DFT-PBEsol gives Si_Ge in Co7Sc4Ge6 (Im-3m) (dopant: Si, 16.7%) a density of states within about 0.4 eV of the Fermi energy of 0.612 states/eV per atom.
AM05 predicts that H_i⁰ in PbGe (F-43m) (periodic cell with 32 atoms) (remark: doubtful: the k-mesh, or the interpolation on it, may be too coarse) has a density of states within about 0.4 eV of the Fermi energy of 0.172 states/eV per atom.
DFT (r2SCAN) gives a neutral Ge-on-Sn antisite (next to 1 Ge and 3 Si) in Sn2GeSi7 (Cm) (30-atom cell) a density of states within about 0.4 eV of the Fermi energy of 0.056 states/eV per atom.
DFT (r2SCAN) predicts that Th2Ni17 (P63/mmc) has a density of states within about 0.4 eV of the Fermi energy of 1.053 states/eV per atom, a spin polarisation of the electronic states near the Fermi level of -61.46 % and a highest spin moment of any atom of 0.596 μB.
RPBE gives WSiC2 (P63mc) a density of states within about 0.4 eV of the Fermi energy of 0.389 states/eV per atom.
DFT (r2SCAN) gives WTaC2 (Pmm2) a density of states within about 0.4 eV of the Fermi energy of 0.531 states/eV per atom.
DFT (LDA) predicts that Co3Ru3TiTa (P4mm) has a density of states within about 0.4 eV of the Fermi energy of 1.246 states/eV per atom.
DFT-PBE predicts that a neutral Ru vacancy (site 2 of 2) in WMoRu6 (P-6m2) (24-atom cell) has a density of states within about 0.4 eV of the Fermi energy of 1.013 states/eV per atom.
DFT (r2SCAN) gives Pb_Mo (next to 4 Mo and 4 Ta) in Mo5Ta (Cmmm) (dopant: Pb, 20%) a density of states within about 0.4 eV of the Fermi energy of 0.791 states/eV per atom.
DFT (r2SCAN) gives WSnS2Se2 (P3m1) a density of states within about 0.4 eV of the Fermi energy of 0.216 states/eV per atom.
SCAN predicts that Sn2CuAu (R3) has a density of states within about 0.4 eV of the Fermi energy of 0.337 states/eV per atom.
DFT (LDA) predicts that FeMn (Pm-3m) has a density of states within about 0.4 eV of the Fermi energy of 1.416 states/eV per atom, a spin polarisation of the electronic states near the Fermi level of 45.83 % and a highest spin moment of any atom of 1.569 μB.